Computed values

rev-vdW-DF2 run on delta′-NbN finished: N(E) within ~0.4 eV of E_F = 0.209 states/eV per atom
r²SCAN+SOC run on Ni5ZnP (P4/mmm), Te substituting for P, 1 in 4 finished: N(E) within ~0.4 eV of E_F = 0.860 states/eV per atom
LDA run on Ba₂SrRuO₆ (#148) (remark: not the ground state) finished: N(E) within ~0.4 eV of E_F = 0.509 states/eV per atom, near-E_F spin polarization = 35.08 %, maximum atom-resolved spin moment = 0.930 μB
HISS run on Ti₃Si₂ (#127), Mn-for-Ti substitution (4-fold site), on 1 of 18 sublattice sites finished: N(E) within ~0.4 eV of E_F = 0.442 states/eV per atom, near-E_F spin polarization = 9.02 %, M_tot per cell = 2.101 μB, maximum atom-resolved spin moment = 4.253 μB